First-principles data

Q: What does r2SCAN give for an O atom (bonded to 1 In, 1 Ga and 2 Zn; 2.60 Å from the defect) at interstitial H (charge +1; as a hydroxyl; nearest metals In at 2.4 Å, In at 2.4 Å, Ga at 2.4 Å, Zn at 2.6 Å and Zn at 3.2 Å) in amorphous InGaZnO_x (In/Ga/Zn molar ratio 3/1/2) (remark: not checked against measurements; a learned potential made the glass; without the cell's charged background, about 0.2 eV higher per unit of positive charge; with the core hole its sign may differ)?
A: The O 1s XPS binding energy shift (initial-state approximation) referenced to the mean of all O sites in the defect-free film is 0.18 eV and the initial-state ΔBE(O 1s) vs. the same atom without the defect is 0.07 eV.

Task: estimate the r2SCAN result for an O atom (bonded to 2 Ga and 1 Zn; to 2 Ga and 2 Zn without the defect; 2.91 Å from the defect) at an O vacancy holding two H (charge +2; as one H on metal and a hydroxyl; the missing O was bonded to 2 Ga and 1 Zn; nearest metals Ga at 1.7 Å, Zn at 2.0 Å, Ga at 2.9 Å, Zn at 3.0 Å and Ga at 3.3 Å) in amorphous Ga-Zn oxide (Ga:Zn = 1:5) (remark: not checked against measurements; a learned potential made the glass; without the cell's charged background, about 0.2 eV higher per unit of positive charge; with the core hole its sign may differ).
Answer: O 1s XPS binding energy shift (initial-state approximation) referenced to the mean of all O sites in the defect-free film 0.56 eV and initial-state ΔBE(O 1s) vs. the same atom without the defect 0.09 eV

Task: estimate the r2SCAN result for an O atom (bonded to 3 In and 1 Zn; 3.63 Å from the defect) at an O vacancy (charge 0; the missing O was bonded to 2 In and 2 Zn; nearest metals In at 1.6 Å, Zn at 1.9 Å, In at 2.2 Å, Zn at 2.7 Å and In at 3.8 Å) in non-crystalline In-Zn oxide of metal composition In:Zn = 5:1 (remark: not checked against measurements; a learned potential made the glass; it may ionize in a larger cell; with the core hole its sign may differ).
Answer: O 1s XPS binding energy shift (initial-state approximation) referenced to the mean of all O sites in the defect-free film 0.09 eV and initial-state ΔBE(O 1s) vs. the same atom without the defect 0.06 eV

Q: What does r2SCAN give for an O atom (bonded to 3 In and 1 Zn; 2.71 Å from the defect) at an O vacancy holding two H (charge +2; as one H on metal and a hydroxyl; the missing O was bonded to 4 In; nearest metals In at 1.9 Å, In at 2.0 Å, In at 2.4 Å, In at 2.6 Å and In at 3.3 Å) in amorphous In-Zn oxide (In:Zn = 2:1) (remark: not checked against measurements; a learned potential made the glass; includes a lasting rearrangement of the glass; without the cell's charged background, about 0.2 eV higher per unit of positive charge; with the core hole its sign may differ)?
A: The O 1s XPS binding energy shift (initial-state approximation) referenced to the mean of all O sites in the defect-free film is 0.37 eV and the initial-state ΔBE(O 1s) vs. the same atom without the defect is 0.05 eV.

Task: estimate the r2SCAN result for an O atom (bonded to 2 Ga and 1 Zn; 2.83 Å from the defect) at an O vacancy (charge 0; the missing O was bonded to 2 Ga and 1 Zn; nearest metals Ga at 1.5 Å, Ga at 1.6 Å, Zn at 2.2 Å, Zn at 3.6 Å and Zn at 3.6 Å) in amorphous In-Ga-Zn oxide (In:Ga:Zn = 1:4:1) (remark: not checked against measurements; a learned potential made the glass; with the core hole its sign may differ).
Answer: O 1s XPS binding energy shift (initial-state approximation) referenced to the mean of all O sites in the defect-free film -0.09 eV and initial-state ΔBE(O 1s) vs. the same atom without the defect -0.10 eV

Q: What does r2SCAN give for an O atom (bonded to 2 In and 2 Zn; 3.30 Å from the defect) at interstitial H (charge +1; as a hydroxyl; nearest metals In at 2.5 Å, Zn at 2.5 Å, Zn at 2.5 Å, Ga at 2.8 Å and Zn at 3.1 Å) in amorphous InGaZnO4 (remark: not checked against measurements; a learned potential made the glass; without the cell's charged background, about 0.2 eV higher per unit of positive charge; with the core hole its sign may differ)?
A: The O 1s XPS binding energy shift (initial-state approximation) referenced to the mean of all O sites in the defect-free film is 0.70 eV and the initial-state ΔBE(O 1s) vs. the same atom without the defect is 0.11 eV.

Task: estimate the r2SCAN result for an O atom (bonded to 1 Ga and 2 Zn; 2.52 Å from the defect) at interstitial H (charge -1; as a hydroxyl; nearest metals Ga at 2.3 Å, Zn at 2.3 Å, Zn at 2.6 Å, Zn at 2.7 Å and Zn at 2.8 Å) in amorphous InGaZnO_x (In/Ga/Zn molar ratio 1/3/6) (remark: not checked against measurements; a learned potential made the glass; metals trap two of the electrons, and in HSE06 such forms are almost never as stable as charge +1; without the cell's charged background, about 0.2 eV higher per unit of positive charge; with the core hole its sign may differ).
Answer: O 1s XPS binding energy shift (initial-state approximation) referenced to the mean of all O sites in the defect-free film -0.11 eV and initial-state ΔBE(O 1s) vs. the same atom without the defect -0.14 eV

Q: What does r2SCAN give for an O atom (bonded to 1 Ga and 3 Zn; 3.97 Å from the defect) at an O vacancy holding one H (charge +1; as H on metal; the missing O was bonded to 1 In and 3 Zn; nearest metals Zn at 1.9 Å, Zn at 2.3 Å, Zn at 2.5 Å, In at 2.8 Å and Zn at 3.8 Å) in amorphous InGaZnO_x (In/Ga/Zn molar ratio 2/1/2) (remark: not checked against measurements; a learned potential made the glass; without the cell's charged background, about 0.2 eV higher per unit of positive charge; with the core hole its sign may differ)?
A: The O 1s XPS binding energy shift (initial-state approximation) referenced to the mean of all O sites in the defect-free film is -0.15 eV and the initial-state ΔBE(O 1s) vs. the same atom without the defect is -0.02 eV.